{"compound": "amorphous InGaZnO4 with a low mass density of 4.75 g cm⁻³", "system": "metal atom (of those within 4 Å) whose 1s level changes most at an O vacancy (charge +2)", "method": "LAK on r2SCAN geometries", "remark": "such values missed their lab check; a learned potential made the glass; some sites include a lasting rearrangement of the glass", "size of the quadrupole coupling C_Q of ⁶⁷Zn (mean over 10 sites where that is Zn) [MHz]": 48.9, "size of the quadrupole coupling C_Q of ⁶⁷Zn (lowest of 10 sites where that is Zn) [MHz]": 15.0, "size of the quadrupole coupling C_Q of ⁶⁷Zn (highest of 10 sites where that is Zn) [MHz]": 58.1, "scatter (1σ) of the size of the quadrupole coupling C_Q of ⁶⁷Zn (over 10 sites where that is Zn) [MHz]": 12.6, "size of the quadrupole coupling C_Q of ⁷¹Ga (mean over 8 sites where that is Ga) [MHz]": 33.4, "size of the quadrupole coupling C_Q of ⁷¹Ga (lowest of 8 sites where that is Ga) [MHz]": 11.7}